First-principles data

| Crystal | Symmetry | Theory | Calculated E_g (direct) [eV] |
|---|---|---|---|
| chalcopyrite BeSnAs₂ | I4̄2d | r²SCAN | 1.209 |